First-principles data

rhombohedral La$_{7}$OsBr$_{12}$ [R-3]
functional: r2SCAN+rVV10
nearest neighbours (La–Os): 2.82 Å
nearest neighbours (La–Br): 3.02 Å

tetragonal TiTa$_{2}$Mn$_{3}$ [P4/mmm]
functional: r²SCAN
mean Bader basin volume (Ti): 9.9 Å³
mean Bader basin volume (Ta): 14.6 Å³
mean Bader basin volume (Mn): 14.6 Å³

rhombohedral YPtAl$_{4}$Ge$_{2}$ [R-3m]
functional: r²SCAN
volume: 19.5 Å³ per atom

triclinic Pd$_{7}$CuAu$_{4}$ [P-1]
functional: r²SCAN
volume: 15.6 Å³ per atom